{"compound": "amorphous InGaZnO4", "system": "O atom (bonded to 3 Ga; 2.94 Å from the defect) at an O vacancy (charge +2; the missing O was bonded to 2 Ga and 1 Zn; nearest metals Ga at 2.3 Å, Zn at 2.6 Å, Ga at 3.0 Å, Ga at 3.4 Å and Zn at 3.4 Å)", "method": "DFT-r2SCAN", "remark": "such values missed their lab check; a learned potential made the glass", "¹⁷O quadrupolar coupling constant C_Q [MHz]": 5.07, "asymmetry ηQ of the quadrupole coupling tensor": 0.41}